Calculated properties

We ran TPSS on SrInO$_{3}$ (Pm-3m) and found that its DOS within ~0.4 eV of E$_{F}$ is 0.791 states/eV per atom.